DFT results

optB88-vdW//r²SCAN+rVV10 gives the reaction O-H* + Ru(EtCp)2 → O-Ru(EtCp)* + EtCpH (Ru(EtCp)2 = bis(ethylcyclopentadienyl)ruthenium) at a full inhibitor layer of 2,2,6,6-tetramethyl-3,5-heptanedione (enol) (bound by Hthd + OH* → C11H19O2* + H2O; 1.4 per nm²) on amorphous SiO$_2$ surface with an OH density of 4.1 nm⁻² (A = 1.45 nm² per cell) (remark: not checked against measurements; one patch of a glass that a learned potential made; the reference layer relaxed to a lower form; the slab has a lower form) a transition-state energy relative to the separated reactants of 1.87 eV, an activation barrier from the adsorbed state of 3.06 eV, an adsorbed-product state energy with respect to the isolated reactants of 1.20 eV and an overall reaction energy, separated reactants to separated products of 2.66 eV.

r²SCAN+rVV10 gives the reaction HBpin → B(pin)* + H* (HBpin = pinacolborane) on clean ruthenium (0001) surface (A = 1.01 nm² per cell) (remark: this method missed its lab check on barriers; a higher saddle may lie on the way) a transition-state energy relative to the separated reactants of -1.98 eV and a largest barrier from any local minimum along the path of 0.06 eV.